First-principles data

Task: estimate the PET-OMAD-S (machine-learned potential) result for a Sr2Pt4Si3(100) slab (I-4m2) (6.2 Å thick film).
Answer: γ_surf 1.18 J m-2

Task: estimate the HSE06 hybrid DFT result for the (100) surface of BaIrPtGa2 (P4/nmm) (4.4 Å film) (remark: doubtful: it includes the strain energy of another functional's geometry).
Answer: γ_surf 0.97 J m-2

Q: What does MEAM (force field) give for a Pt5Al(010) slab (Cmmm) (11.7 Å thick film)?
A: The γ_surf is 2.33 J m-2.

Task: estimate the DFT-LDA result for the (11-20) surface of SrNbO3 (R-3c) (5.7 Å film) (remark: doubtful: it includes the strain energy of another functional's geometry).
Answer: γ_surf 1.69 J m-2

Q: What does PBEsol+SOC give for a FePt4(100) slab (I4/m) (6.1 Å thick film) (remark: doubtful: it includes the strain energy of another functional's geometry)?
A: The γ_surf is 2.56 J m-2.

Task: estimate the MACE-MPA-0 (machine-learned potential) result for a Ba2SrAg(010) slab (Pnma) (5.5 Å thick film).
Answer: γ_surf 0.24 J m-2

Task: estimate the TM result for a K2Na2HgAs2(0001) slab (R-3m) (9.4 Å thick film) (remark: doubtful: it includes the strain energy of another functional's geometry).
Answer: γ_surf 0.17 J m-2

Q: What does SevenNet-l3i5 (machine-learned potential) give for an ordered Mg0.75Zn0.25O(100) slab (P4/nmm) (7.5 Å thick film)?
A: The γ_surf is 1.87 J m-2.